First-principles data

## MnPd5As (space group P4/mmm)
PBEsol+DMFT results
remark: not the ground state
largest paramagnetic-state d-shell local moment at long times: 4.186 μ_B
maximum equal-time d-shell moment: 4.255 μ_B

## Nb4VC4 (space group I4/m)
PBEsol+DMFT results
largest paramagnetic-state d-shell local moment at long times: 0.343 μ_B
maximum equal-time d-shell moment: 1.801 μ_B
ratio of the quasiparticle effective mass to the band mass: 1.201

## ScTiRu (space group P-62m)
PBEsol+DMFT results
largest paramagnetic-state d-shell local moment at long times: 0.205 μ_B
maximum equal-time d-shell moment: 1.625 μ_B
ratio of the quasiparticle effective mass to the band mass: 1.118

## TiCuAg3Al (space group Amm2)
PBEsol+DMFT results
largest paramagnetic-state d-shell local moment at long times: 0.290 μ_B
maximum equal-time d-shell moment: 1.706 μ_B
ratio of the quasiparticle effective mass to the band mass: 1.254